First-principles data

θ-TaN(0001) terminated by a full layer of NH at the sites of the next N layer, reaction N-H* + MoO2Cl2 → N-MoO2Cl* + HCl (first ligand exchange), periodic surface cell, 0.89 nm² by r2SCAN+rVV10 (remark: its electronic state is in doubt) => q_Bader of the reacting N atom at the TS -1.51 e, q_Bader of the reacting H atom at the TS 0.38 e, q_Bader of the reacting Mo atom at the TS 2.47 e, q_Bader of the reacting Cl atom at the TS -0.53 e
adsorbate-free Cu(111), reaction NMe2* → NMe* + CH3* (ligand's decomposition on a metal; following HNMe2 → NMe2* + H), periodic surface cell, 0.88 nm² by r2SCAN+rVV10 => q_Bader of the reacting N atom at the TS -1.01 e, q_Bader of the reacting C atom at the TS -0.10 e